First-principles data

SrIr8O20 (P-421m); DFT (r2SCAN); highest magnetic moment on any atom 0.37 Bohr magnetons; saturation magnetization 0.00 T; energy change from FM to the most stable non-FM ordering -35 meV per magnetic atom
As21Cs8Mg32Sb3 (P4/mmm, no. 123); DFT (r2SCAN); calculated bandgap 1.36 eV
La6GaTe5 (P-3m1); rev-vdW-DF2; atomic volume 33.1 Å^3/atom
MoGeSi (I4mm), interstitial H; DFT (r2SCAN); change in the cell's net magnetic moment due to a single hydrogen interstitial 0.00 Bohr magnetons